[PBEsol on HSE06 geometries] tetragonal SrTiO3 [No. 140], Ag-on-Ti substitution (Ag(Ti)), charge -1, spin 1, about C1 symmetry, nucleus: Ti with 6 O at 1.84 to 2.06 Å, 3.9 Å from the atom with the most spin, mean of 3 alike (remark: not checked against measurements; some of the distortion may be the host's own): nuclear quadrupole coupling constant C_Q of ⁴⁷Ti = -14.2 MHz